Simulation summary

Q: What does r2SCAN give for KMgSbBr6 (P312, #149)?
A: The bulk modulus K is 15 GPa.

Q: What does PBEsol give for Fe2Pt3Al (Cmmm)?
A: The softest optical mode frequency at q = 0 (negative if unstable) is 64.93 cm⁻¹.

Task: estimate the PBEsol result for substitutional As on the Se site (6-fold site) in CsGaSe2 (C2, #5) (on 1 of 16 sublattice sites).
Answer: calculated largest energy gap near the Fermi level 1.727 eV and calculated electronic gap between occupied and empty levels 0.566 eV

Q: What does MACE-MPA-0 (machine-learned potential) give for the (110) facet of Ga2SiS (I-42d, #122) (thickness t = 5.9 Å)?
A: The γ_surf is 0.59 J/m2.

Task: estimate the r2SCAN+rVV10 result for BiSb3S2Se2Te2 (Cm, #8) (remark: doubtful: it includes the strain energy of another functional's geometry).
Answer: formation energy per atom -0.29 eV atom⁻¹

Q: What does PBEsol give for Zr5Ga2Sb (Fmmm, #69)?
A: The average DOS within approximately ±0.4 eV of the Fermi level is 1.109 states/eV per atom.

Task: estimate the LDA result for Fe5Co7 (P3m1, #156).
Answer: average DOS within approximately ±0.4 eV of the Fermi level 1.615 states/eV per atom, spin polarisation in the vicinity of the Fermi level -14.74 % and largest single-site spin moment (m_max) 2.146 μ_B

Task: estimate the TASK result for Na2LaSbTe2S2 (P2/m).
Answer: calculated bandgap 1.99 eV